Calculated properties

Fe2CoGaC in P2/m, N substituting for C, 1 in 6
functional: DFT (PBEsol)
substitution energy: -0.62 eV

Co<sub>2</sub>Ga<sub>2</sub>Y in I4/mmm, no. 139, point defect Lu<sub>Y</sub>, substituted fraction x = 1/5
functional: r2SCAN meta-GGA
substitution energy: 0.22 eV